DFT-r2SCAN gives hexagonal CeHSe (space group P63/mmc, No. 194) a Ce 5d orbital occupancy per atom of 1.9, a Ce 4f orbital occupancy per atom of 1.2, a centre of gravity of the occupied Ce 4f states with respect to the top of the valence band of -0.44 eV, a H 1s orbital occupancy per atom of 1.1, a centre of gravity of the occupied H 1s states with respect to the top of the valence band of -3.59 eV and a Se 4p orbital occupancy per atom of 4.5. DFT-r2SCAN gives monoclinic AuSnF (space group C2, No. 5) a F 2p orbital occupancy per atom of 5.6 and a band center ε_2p − E_F of occupied F states of -5.98 eV.